formula, symmetry, case, theory, relaxation volume difference ΔΩ_rel (pair minus sum of isolated defects) [Å³], largest shift in position of any host atom [Å], partial charge on titanium from Bader analysis [e], minimum Ti-Ru distance [Å], displacement of Ti from the ideal lattice site [Å], partial charge on chlorine from Bader analysis [e]
Ru, P6_3/mmc, "Ti-Cl complex (substitutional Ti and off-center substitutional Cl on two Ru sites), 2.30 Å pair in a 96-site cell, parent sites 2.65 Å apart, 2 host atoms common to both first shells, Cl–Ru coordination number 2", r2SCAN meta-GGA, -0.2, 0.07, 1.41, 2.55, 0.17, -0.57